First-principles data

* kesterite-type Li₂CuPS₄: DFT-PBEsol static dielectric constant 8.2
* rhombohedral Cd₂HfSnO₆ (R3), +3% equibiaxial strain in (0001), other strain components zero: DFT-r2SCAN static dielectric constant 24.5
* Sc2AlGaN4 (C2/m), +1.2% biaxial strain in the (001) plane: DFT-r2SCAN static dielectric constant 40.2
* monoclinic Mg₂Ge₂As₃P (C2): DFT-r2SCAN static dielectric constant 11.7
* monoclinic Cs₂Cd₂SSe₂ (C2/m), in the unit cell of Rb₂Cd₂SSe₂: DFT-PBEsol static dielectric constant 11.8
* monoclinic Cs₂KRbAg₂Sb₂ (Pm): DFT-PBEsol (remark: doubtful) static dielectric constant 12.3
* Mg2Cd3S5 (Cm): DFT-r2SCAN static dielectric constant 7.8
* K2NiF4-type Rb₂ZnF₄ (I4/mmm): DFT-r2SCAN static dielectric constant 6.6